compound; system; theory; remark; std. dev. of E_form over sites bordering voids at charge 0 [eV]; std. dev. of E_form over sites bordering voids at charge -1 [eV]; std. dev. of E_form over sites bordering voids at charge -2 [eV]
an interstitial O2 molecule in amorphous Ga-Zn oxide (Ga:Zn = 1:1); Fermi level at the conduction band minimum, against O2 gas; DFT-r2SCAN; "a learned potential made the glass; not checked against measurements, and a related check on crystals missed; without dispersion"; 0.27; 0.41; 0.28